Calculated properties

amorphous Si3N4 with 4.3 NH2 and 4.3 NH per nm², reaction NH2* + FC6H4NH2 → C6H5FN* + NH3, 1.16 nm² cell, gas at 10 Pa by transition-state theory on HSE06-D3(BJ)//r2SCAN+rVV10 (remark: not checked against measurements; its edge-sharing tetrahedra may be unusually reactive; one patch of a glass that a learned potential made; the slab has a lower form; with estimated vibrations) -> activation energy from the local Arrhenius slope for gaseous product desorption at 250 °C 0.50 eV, decadic logarithm of the rate constant for release of the gaseous product from the surface in s⁻¹ at 250 °C 11.4
a-Al2O3 slab with 7.2 surface OH per nm², reaction O-H* + Hf(MeCp)2Me(OMe) → O-Hf(MeCp)2(OMe)* + CH4 (Hf(MeCp)2Me(OMe) = methoxo(methyl)bis(methylcyclopentadienyl)hafnium), 2.22 nm² supercell, gas pressure 10 Pa by transition-state theory on rev-vdW-DF2//r2SCAN+rVV10 (remark: not checked against measurements; one patch of a glass that a learned potential made; the slab has a lower form) -> activation energy from the local Arrhenius slope for gaseous product desorption at 250 °C 0.13 eV, decadic logarithm of the rate constant for release of the gaseous product from the surface in s⁻¹ at 250 °C 12.4
amorphous SiO2 with 4.1 OH per nm², reaction O-H* + Ti(NMe2)4 → O-Ti(NMe2)3* + HNMe2 (Ti(NMe2)4 = tetrakis(dimethylamido)titanium) at a full inhibitor layer of acetic acid (bound by AcOH + OH* → C2H3O2* + H2O; 3.4 per nm²), less one molecule per cell,, 1.45 nm² cell, gas at 10 Pa by transition-state theory on ωB97M-V//r2SCAN+rVV10 (remark: not checked against measurements; one patch of a glass that a learned potential made; the separated products may be too high; the slab has a lower form; with estimated vibrations) -> activation energy from the local Arrhenius slope for gaseous product desorption at 250 °C 0.66 eV, decadic logarithm of the rate constant for release of the gaseous product from the surface in s⁻¹ at 250 °C 12.4
bare Cu(111), reaction [C6H5N]H* + SiH3(NiPr2) → [C6H5N]SiH3* + HNiPr2 (SiH3(NiPr2) = (diisopropylamino)silane) at a full inhibitor layer of aniline (bound by aniline → C6H6N* + ½ H2; 5.4 per nm²), less one molecule per cell,, 1.48 nm² cell, gas at 10 Pa by transition-state theory on r2SCAN+rVV10 (remark: not checked against measurements; other bonds change too; with estimated vibrations) -> activation energy from the local Arrhenius slope for gaseous product desorption at 250 °C 0.42 eV, log₁₀ of the Arrhenius prefactor for desorption of the gaseous reaction product, in s⁻¹, at 250 °C 16.4, decadic logarithm of the rate constant for release of the gaseous product from the surface in s⁻¹ at 250 °C 12.4
a-MoO3 surface (4.1 OH nm⁻²) representing the native oxide of molybdenum, reaction C3H9OSi* + H2 → C3H10OSi + H* at a full inhibitor layer of (dimethylamino)trimethylsilane (bound by SiMe3(NMe2) + H* → SiC3H9* + C2H7N; 2.7 per nm²), 1.46 nm² supercell, gas pressure 10 Pa by transition-state theory on optB88-vdW//r2SCAN+rVV10 (remark: r2SCAN+rVV10 missed its lab check on layers' densities and losses; one patch of a glass that a learned potential made) -> activation energy from the local Arrhenius slope for gaseous product desorption at 250 °C 0.70 eV, decadic logarithm of the rate constant for release of the gaseous product from the surface in s⁻¹ at 250 °C 10.8
amorphous Ta2O5 with 4.7 OH per nm², reaction [C2H5O]* + HfCl4 → Cl* + [C2H5O]HfCl3 at a full inhibitor layer of ethanol (bound by EtOH + OH* → C2H5O* + H2O; 4.7 per nm²), 1.27 nm² cell, gas at 10 Pa by transition-state theory on r2SCAN+rVV10 (remark: not checked against measurements; in the adsorbed product the ligand only bridges to the surface; one patch of a glass that a learned potential made; the slab has a lower form; with estimated vibrations) -> activation energy from the local Arrhenius slope for gaseous product desorption at 250 °C 1.24 eV, log₁₀ of the Arrhenius prefactor for desorption of the gaseous reaction product, in s⁻¹, at 250 °C 19.3, decadic logarithm of the rate constant for release of the gaseous product from the surface in s⁻¹ at 250 °C 7.3
amorphous HfO2 with 6.7 OH per nm², reaction [C2H5O]* + HfCl4 → Cl* + [C2H5O]HfCl3 at a full inhibitor layer of ethanol (bound by EtOH + OH* → C2H5O* + H2O; 5.9 per nm²), 1.19 nm² cell, gas at 10 Pa by transition-state theory on r2SCAN+rVV10 (remark: not checked against measurements; in the adsorbed product the ligand only bridges to the surface; one patch of a glass that a learned potential made; with estimated vibrations) -> activation energy from the local Arrhenius slope for gaseous product desorption at 250 °C 0.93 eV, log₁₀ of the Arrhenius prefactor for desorption of the gaseous reaction product, in s⁻¹, at 250 °C 20.0, decadic logarithm of the rate constant for release of the gaseous product from the surface in s⁻¹ at 250 °C 11.0
a-TiO2 slab with 4.1 surface OH per nm², reaction [C5H13O2Si]* + Ru(tmm)(CO)3 → [C5H13O2Si]Ru(tmm)(CO)2* + CO (Ru(tmm)(CO)3 = tricarbonyl(trimethylenemethane)ruthenium) at a full inhibitor layer of trimethoxy(propyl)silane (bound by Si(nPr)(OMe)3 + H* → SiC5H13O2* + CH4O; 2.0 per nm²), 1.46 nm² supercell, gas pressure 10 Pa by transition-state theory on rev-vdW-DF2//r2SCAN+rVV10 (remark: not checked against measurements; one patch of a glass that a learned potential made; with estimated vibrations) -> activation energy from the local Arrhenius slope for gaseous product desorption at 250 °C 0.16 eV, decadic logarithm of the rate constant for release of the gaseous product from the surface in s⁻¹ at 250 °C 12.7